one Nb atom on free-standing monolayer 1H-WS2 with O in place of one S of the upper face (where it lands from above, in a periodic sheet of 81 atoms) was studied in HSE06+rVV10 on r2SCAN+rVV10 geometries, where its HOMO energy referenced to vacuum at the atom-bearing face equals -4.38 eV and its ε_LUMO relative to E_vac on the atom's side equals -3.70 eV.